Simulation summary

With r²SCAN, we obtain for a Zn atom (bonded to 4 O at 1.91 to 2.09 Å) in a-InGaZnO4 (cooling rate 270 K/ps) (non-defective cell, melt-quench realization 5) (remark: such values missed their lab check; a learned potential made the glass) a quadrupole coupling C_Q of ⁶⁷Zn of 24.6 MHz and a field-gradient asymmetry η of 0.55.